compound; symmetry; theory; result
Fe₂CoGa; P4/mmm; r²SCAN; "density of electronic states g(E) within roughly 0.4 eV on either side of the Fermi level 0.512 states/eV per atom; spin polarization P close to the Fermi level -30.80 %; maximum local spin moment 2.783 μB"
Ti₄WN₅; Fmmm; PBEsol; density of electronic states g(E) within roughly 0.4 eV on either side of the Fermi level 0.448 states/eV per atom